Calculated properties

r2SCAN run on amorphous In-Ga-Zn-O (In:Ga:Zn = 1:2:1), O atom (bonded to 1 In, 1 Ga and 1 Zn; 2.66 Å from the defect) at an O vacancy holding one H (charge +1; as H on metal; the missing O was bonded to 3 In and 1 Ga; nearest metals In at 1.9 Å, In at 2.5 Å, In at 2.6 Å, Ga at 2.7 Å and Zn at 3.0 Å) (remark: such values missed their lab check; a learned potential made the glass; includes a lasting rearrangement of the glass) finished: ¹⁷O quadrupolar coupling constant C_Q = 5.69 MHz, electric-field-gradient (EFG) asymmetry η = 0.25
scalar-relativistic r²SCAN run on neutral Ca atom interacting with a neutral Hg atom in vacuum, lowest-lying electronic state obtained finished: highest occupied molecular orbital energy at a separation of 0.7 Å = -3.71 eV, highest occupied molecular orbital energy at a separation of 0.8 Å = -3.62 eV, highest occupied molecular orbital energy at a separation of 0.9 Å = -3.71 eV, highest occupied molecular orbital energy at a separation of 1 Å = -3.78 eV, highest occupied molecular orbital energy at a separation of 1.1 Å = -3.76 eV, highest occupied molecular orbital energy at a separation of 1.2 Å = -3.66 eV
r²SCAN+rVV10 run on a shorted capacitor of wurtzite Al0.67Sc0.33N (0001) between Ti-ended TiN(111) electrodes, 8 cation planes thick, ordered alloy with zigzag chains of the rarer cation, rock-salt TiN strained to fit the film, single domain, with 1/3 N added for each outermost cation at its top interface, polarized away from the top interface, planes counted from the interface that the polarization points away from (remark: not checked against measurements; the electrode is strained by up to 5.6%; an interface reacted) finished: avg. cation Bader charge, cation plane no. 7 = 2.22 e, avg. cation Bader charge, cation plane no. 8 = 1.72 e
scalar-relativistic LDA run on an isolated pair of neutral Hf and Ir atoms, lowest electronic state found, classical scattering by the repulsive part of the potential, by centre-of-mass energy (remark: not checked against measurements) finished: σm at 100 eV = 4.95 Å², σm at 300 eV = 3.45 Å², σm at 1000 eV = 2.13 Å², σm at 3000 eV = 1.27 Å²